Computed values

Al3 Sc1 Zr12 (space group P4/mmm)
functional: r2SCAN
remark: metallic, and in good metals electrons carry most of the heat
K/μ: 1.94
speed of longitudinal sound waves: 5.24 km s⁻¹
transverse sound velocity: 2.90 km s⁻¹
average acoustic velocity: 3.23 km s⁻¹
Debye temperature T$_D$: 345 K
glass limit of κ$_{lat}$: 0.79 W m⁻¹ K⁻¹

B2 Ru3 Sm1 (space group P6/mmm)
functional: r2SCAN
remark: metallic, and in good metals electrons carry most of the heat
K/μ: 2.11
speed of longitudinal sound waves: 6.19 km s⁻¹
transverse sound velocity: 3.33 km s⁻¹
average acoustic velocity: 3.72 km s⁻¹
Debye temperature T$_D$: 468 K
glass limit of κ$_{lat}$: 1.3 W m⁻¹ K⁻¹

Au1 Zn1 Zr2 (space group P4/mmm)
functional: r2SCAN
remark: metallic, and in good metals electrons carry most of the heat
K/μ: 3.56
speed of longitudinal sound waves: 4.14 km s⁻¹
transverse sound velocity: 1.87 km s⁻¹
average acoustic velocity: 2.11 km s⁻¹
Debye temperature T$_D$: 236 K
glass limit of κ$_{lat}$: 0.62 W m⁻¹ K⁻¹

C$_8$H$_5$CuN$_7$O$_2$ (space group P-1)
functional: r2SCAN+rVV10
K/μ: 2.42
speed of longitudinal sound waves: 4.07 km s⁻¹
transverse sound velocity: 2.10 km s⁻¹
average acoustic velocity: 2.35 km s⁻¹
Debye temperature T$_D$: 317 K
glass limit of κ$_{lat}$: 0.94 W m⁻¹ K⁻¹